Calculated properties

Formula; Symmetry; System; Theory; Remark; dNN(Ir–Se) at q = -2 [angstrom]; Ir dopant offset from the lattice site at q = -2 [angstrom]; dNN(Ir–Se) at q = -4 [angstrom]; Ir dopant offset from the lattice site at q = -4 [angstrom]
orthorhombic Sb2Se3; Pnma; Ir on Sb's site, on the 4c site with 6 Se neighbours at a mean 2.95 Å; DD-RSH-CAM; this charge state isn't settled; 2.44; 1.52; 2.44; 0.18